First-principles data

AFQMC on cohesion (with the RPA's size correction) predicts that K2NiF4-type barium orthostannate has a cohesive energy by AFQMC of 5.23 eV per atom and a share of the cohesive energy that comes from correlation of 40.3 %. AFQMC on cohesion (with the RPA's size correction) gives PbAl2Sb2O7 (R32) a cohesive energy by AFQMC of 5.08 eV per atom and a share of the cohesive energy that comes from correlation of 41 %.